Calculated properties

## O-precovered Ru(0001) (θ_O = 0.25 ML, hcp hollows, 2×2) with F adsorbed at 15.9 atoms/nm², 1.01 nm² surface cell
r²SCAN+rVV10 results
remark: a rebuilt layer, which a real surface needn't reach; from a provisional projection
F-Ru ICOHP (avg.), added F attached to 1 Ru: -4.74 eV
average covalent bond order ICOBI between F and Ru for newly added F bonded to 1 Ru: 0.63